Simulation summary

Task: estimate the r2SCAN result for Sb-site P (site 1 of 6) in In4GaAlSb6 (indium gallium aluminum antimonide) (No. 25) (1 in every 12 substituted) (remark: doubtful).
Answer: DOS near EF (about ±0.4 eV) 0.347 states/eV per atom

Task: estimate the LDA result for Ti-site Lu in L12 TiPt3 (1 in every 8 substituted) (remark: doubtful).
Answer: DOS near EF (about ±0.4 eV) 0.587 states/eV per atom

Q: What does r2SCAN give for Cu-site Co in intermetallic BaCuSn (No. 187) (1 in every 8 substituted)?
A: The DOS near EF (about ±0.4 eV) is 0.613 states/eV per atom, the spin polarisation in the vicinity of the Fermi level is 0.31 %, the net spin magnetisation per cell is 2.266 μ_B and the highest spin moment of any atom is 1.931 μ_B.

Task: estimate the r2SCAN result for intermetallic V2Bi (No. 139).
Answer: DOS near EF (about ±0.4 eV) 0.692 states/eV per atom

Q: What does PBEsol give for neutral He at an interstitial site in Ta4CoSi (tantalum cobalt silicide) (No. 124) (cell size N_atoms = 24)?
A: The DOS near EF (about ±0.4 eV) is 0.721 states/eV per atom.

Q: What does rev-vdW-DF2 give for intermetallic Ba5Ga5Sn (No. 187) (remark: doubtful)?
A: The DOS near EF (about ±0.4 eV) is 0.414 states/eV per atom.

Task: estimate the HSE06 result for Pd-site Cd (site 3 of 3) in intermetallic YPd6Cu6 (No. 12) (1 in every 12 substituted).
Answer: DOS near EF (about ±0.4 eV) 0.258 states/eV per atom

Q: What does LDA give for Ca2NiAgC (calcium nickel silver carbide) (No. 123)?
A: The DOS near EF (about ±0.4 eV) is 0.401 states/eV per atom.